Calculated properties

formula	symmetry	method	result
NbSTi	P4/nmm	r2SCAN	formation energy -1.03 eV per atom
MoN₄Ti₂	Pnma	r2SCAN	volume 10.5 Å³ per atom
RhW₂Zn	P4/nmm	r2SCAN	formation energy -0.19 eV per atom
AuF₅Fe	C2/c	r²SCAN+rVV10	magnetic moment 0.57 μB per atom